Simulation summary

Calculations on a Ga atom (bonded to 4 O; 3.36 Å from the defect) at interstitial H (charge -1; as H on metal; nearest metals Ga at 1.5 Å, Ga at 2.5 Å, Ga at 2.6 Å, Zn at 3.2 Å and Ga at 3.4 Å) in low-density a-InGaZnO4 (ρ = 5.53 g/cm³) with r2SCAN (remark: not checked against measurements; a learned potential made the glass; usually not the lowest form at this charge; includes a lasting rearrangement of the glass; without the cell's charged background, about 0.2 eV higher per unit of positive charge; with the core hole its sign may differ) yield a Ga 1s binding energy shift in the initial-state approximation, relative to the Ga mean in the pristine film of 0.36 eV and a defect-induced initial-state shift in the Ga 1s binding energy of the same atom of 0.37 eV.